Calculated properties

MnSbS$_2$Br (space group C2/m, no. 12), magnetic moments reversed on every other (001) plane | DFT (PBE) | magnetic moment per atom: 0.0 μB/atom